{"formula": "HfCrAl4 (001)", "sg": "#51", "case": "19.7 Å thick layer", "xc": "r2SCAN", "density of states N(E) averaged over approximately E_F ± 0.2 eV [states/eV per atom]": 0.399, "spin polarisation in the vicinity of the Fermi level [%]": -20.78, "largest local magnetic moment (spin contribution) [μB]": 3.405}
{"formula": "ScTaN2", "sg": "P63/mmc", "case": "(11-20) surface, 6.1 Å film", "xc": "PBEsol", "conduction band minimum below the vacuum level [eV]": 3.52}
{"formula": "Cs3YF6", "sg": "P-1", "case": "O substituting for F (site 1 of 3), 1 in 18", "xc": "HSE06", "remark": "doubtful", "theoretical widest DOS gap near the Fermi level E_F [eV]": 3.608}
{"formula": "MnFe2Co4Pd2", "sg": "#156", "xc": "PBEsol", "density of states N(E) averaged over approximately E_F ± 0.4 eV [states/eV per atom]": 1.300, "spin polarisation in the vicinity of the Fermi level [%]": -31.32, "largest local magnetic moment (spin contribution) [μB]": 2.653}
{"formula": "Ba2HgO3", "sg": "#15", "xc": "r2SCAN", "formation energy [eV atom⁻¹]": -2.04}
{"formula": "PtS", "sg": "#84", "case": "W_Pt center (site 3 of 3), sublattice concentration 1/16", "xc": "r2SCAN", "theoretical widest DOS gap near the Fermi level E_F [eV]": 0.227, "theoretical electronic gap between occupied and empty levels [eV]": 0.000, "expt.": "undoped PtS (P42/mmc): band gap = 0.64 eV (thermal gap)"}
{"formula": "m-GaTe", "case": "Hg_Ga center (site 1 of 3), with 5.56% mercury", "xc": "HSE06+D3(BJ)", "remark": "doubtful", "total spin moment per cell [μB]": 0.492, "largest local magnetic moment (spin contribution) [μB]": 0.060}
{"formula": "CrSbS3 (001)", "sg": "#62", "case": "18.8 Å thick layer", "xc": "mBEEF", "remark": "doubtful: it includes the strain energy of another functional's geometry", "surface formation energy [J/m2]": 0.08}
{"formula": "Ni5Cu2Au2", "sg": "#71", "xc": "MACE-MPA-0 (machine-learned potential)", "formation energy [eV atom⁻¹]": 0.06}
{"formula": "IrRh3", "sg": "#139", "xc": "r2SCAN+rVV10", "density of states N(E) averaged over approximately E_F ± 0.4 eV [states/eV per atom]": 1.141}
{"formula": "Hg3ZrSe2Br6 (001)", "sg": "#14", "case": "6.8 Å thick layer", "xc": "HSE06", "theoretical E_g [eV]": 2.55}
{"formula": "ScZrRuGa", "sg": "P4mm", "case": "Ti substituting for Sc, 1 in 8", "xc": "vdW-DF-cx", "density of states N(E) averaged over approximately E_F ± 0.4 eV [states/eV per atom]": 0.475}
{"formula": "HfZrSSe3", "case": "free-standing 2D crystal", "xc": "HISS", "remark": "doubtful", "ionisation energy [eV]": 6.72}
{"formula": "Ti2SnPtSe8", "sg": "#12", "case": "free-standing 2D crystal, 1L", "xc": "rev-vdW-DF2", "E_vac − E_F [eV]": 5.39}
{"formula": "Y8GaP3Se4", "sg": "#166", "case": "Se_P[0] center, 32-atom host supercell", "xc": "r2SCAN+SOC", "density of states N(E) averaged over approximately E_F ± 0.4 eV [states/eV per atom]": 0.297}
{"formula": "CoCr2Te4", "case": "film with its surfaces parallel to the (001) planes, slab thickness of about 12 Å, indexed in the ordered cell, Te atoms nearest the surface replaced with Se", "xc": "MVS", "magnetic moment [μ_B/atom]": 1.02}
{"formula": "La2Pt2In", "sg": "#127", "case": "Ga_In center, sublattice concentration 1/6", "xc": "r2SCAN", "a-axis length [Å]": 7.924, "c-axis length [Å]": 3.920, "avg. dopant–NN distance (4 neighbors) [Å]": 3.102, "lattice volume change on a per-atom basis [%]": -0.613}
{"formula": "Pd4Cu5", "sg": "#71", "case": "V_Pd[0] center, 27-atom host supercell", "xc": "HSE06", "density of states N(E) averaged over approximately E_F ± 0.4 eV [states/eV per atom]": 0.268}
{"formula": "Mg2C3", "sg": "Pnnm", "case": "O substituting for C (5-fold site), 16.7% O", "xc": "HSE06", "a-axis length [Å]": 5.535, "lattice parameter b [Å]": 6.438, "c-axis length [Å]": 3.597, "mean dopant–nearest-neighbour distance [Å]": 1.992, "lattice volume change on a per-atom basis [%]": 1.348}
{"formula": "TiMo3 (010)", "sg": "#71", "case": "4.4 Å thick layer", "xc": "BEEF-vdW", "E_vac − E_F [eV]": 4.55}
{"formula": "ScZrRuIr", "sg": "#216", "xc": "AM05", "density of states N(E) averaged over approximately E_F ± 0.4 eV [states/eV per atom]": 0.346}
{"formula": "α-Ti", "xc": "PBEsol", "density of states N(E) averaged over approximately E_F ± 0.4 eV [states/eV per atom]": 1.320}
{"formula": "Nb2Te3 (110)", "sg": "#11", "case": "9.5 Å thick layer", "xc": "r2SCAN", "average nearest-neighbor distance ⟨d_NN⟩ [Å]": 2.691, "film thickness t from the outermost nuclear positions [Å]": 8.581, "shortest nearest-neighbor distance [Å]": 2.617}
{"formula": "Hf2TiSi2", "sg": "#127", "case": "V_Si[0] center, 30-atom host supercell", "xc": "vdW-DF2", "density of states N(E) averaged over approximately E_F ± 0.4 eV [states/eV per atom]": 0.908}
{"formula": "ZrSnPt2S8", "sg": "#164", "case": "Sn_S[0] center (site 2 of 4), 36-atom simulation cell, with respect to the elemental phases", "xc": "PET-OMat-S+D3(BJ) (machine-learned potential)", "energy of formation [eV]": 1.60}
{"formula": "ErFe2Si2", "sg": "#139", "xc": "HSE06", "density of states N(E) averaged over approximately E_F ± 0.2 eV [states/eV per atom]": 0.216, "spin polarisation in the vicinity of the Fermi level [%]": -0.24, "largest local magnetic moment (spin contribution) [μB]": 2.986}
{"formula": "ScNi4As2 (001)", "sg": "#136", "case": "7.4 Å thick layer", "xc": "HSE06", "theoretical E_g [eV]": 0.00}
{"formula": "La2Ir3AgGa4", "sg": "#115", "case": "V_Ir[0] center (5-fold site), 30-atom simulation cell, with respect to the elemental phases", "xc": "HSE06", "remark": "doubtful: it includes the strain energy of another functional's geometry", "energy of formation [eV]": 1.35}
{"formula": "TaHf2S4Se2", "sg": "Cm", "xc": "r2SCAN+D3(BJ)", "a-axis length [Å]": 18.21, "lattice parameter b [Å]": 3.487, "c-axis length [Å]": 6.607, "mass per unit volume [g/cm3]": 6.855, "average nearest-neighbor distance ⟨d_NN⟩ [Å]": 2.530, "interaxial angle β in the conventional cell [°]": 107.9}
{"formula": "CoC4N2H8O4", "sg": "#12", "xc": "HSE06+D3", "magnetic moment [μ_B/atom]": 0.16}
{"formula": "RbAgBr3", "sg": "#87", "xc": "BEEF-vdW", "theoretical E_g [eV]": 0.00}
{"formula": "Li3CuCl4", "sg": "#160", "xc": "PBEsol", "elastic modulus C13 [GPa]": 21.53, "elastic modulus C33 [GPa]": 48.67, "elastic modulus C44 [GPa]": 7.02, "Poisson's ratio (Voigt–Reuss–Hill average)": 0.373, "polycrystalline longitudinal sound velocity [km s⁻¹]": 4.293, "shear sound speed (polycrystalline) [km s⁻¹]": 1.932}